Calculated properties

Q: What does PET-MAD-S 1.6 (machine-learned potential) give for ordered YSc₀.₅In₀.₅N₂ (P4/mmm) (-0.5% biaxial strain parallel to (001))?
A: The wavenumber of the lowest-lying optical phonon at the Brillouin zone centre (negative if imaginary) is -101.7 cm-1.

Q: What does HSE06 give for NaZr₂BiTe₂ (R-3m) (pressure: 4.5 GPa)?
A: The wavenumber of the lowest-lying optical phonon at the Brillouin zone centre (negative if imaginary) is 81.34 cm-1.

Q: What does PBEsol give for Na₃LuO₃ (Pm-3m)?
A: The wavenumber of the lowest-lying optical phonon at the Brillouin zone centre (negative if imaginary) is 129.2 cm-1, the average ε∞ is 3.693, the mean phonon thermal conductivity κph at a temperature of 300 K is 11.11 W/(m·K), the Tr(κL)/3 at 300 K with zero isotopic mass variance is 11.12 W/(m·K), the directionally averaged long-wavelength refractive index is 1.922 and the ne − no is 0.000.

Q: What does WC give for Mg4LaZn (P4/mmm)?
A: The wavenumber of the lowest-lying optical phonon at the Brillouin zone centre (negative if imaginary) is 65.11 cm-1.

Q: What does r2SCAN give for MgS (R3m)?
A: The wavenumber of the lowest-lying optical phonon at the Brillouin zone centre (negative if imaginary) is 79.39 cm-1, the average ε∞ is 3.759, the directionally averaged long-wavelength refractive index is 1.939 and the ne − no is 0.014.
Experimentally, MgS (Fm-3m) has a refractive index of 2.268 (at 589 nm, 298 K). Experimentally, MgS (rock-salt, Fm-3m) has an electronic permittivity of 5.11.

Q: What does HSE06 give for ordered In₀.₂Ga₀.₈P₀.₂As₀.₈ (R3m) (+0.75% biaxial strain parallel to (0001))?
A: The wavenumber of the lowest-lying optical phonon at the Brillouin zone centre (negative if imaginary) is 41.42 cm-1.

Q: What does PBEsol give for In₃Ge₂Bi₂ (C2/m)?
A: The wavenumber of the lowest-lying optical phonon at the Brillouin zone centre (negative if imaginary) is 26.93 cm-1.

Task: estimate the r2SCAN result for Nb5Mo3 (P4/mmm) (at 1.5 GPa).
Answer: wavenumber of the lowest-lying optical phonon at the Brillouin zone centre (negative if imaginary) 51.32 cm-1